DFT results

| Compound | Symmetry | Theory | Remark | Direction-averaged hole mass mh (harmonic mean) [mₑ] |
|---|---|---|---|---|
| Cu2GeCl6 | R-3 | LDA | doubtful | 1.927 |